Calculated properties

formula; space group; theory; remark; computed band gap [eV]
ClNdO3Se; Pnma; HSE06; 4f levels left out; 5.67